Simulation summary

With r2SCAN meta-GGA, we obtain for Ta₄Nb in No. 87 a C11 of 276 GPa, a C12 of 157 GPa, a C13 of 160 GPa, a C33 of 270 GPa, a C44 of 62.3 GPa and a C66 of 55.7 GPa.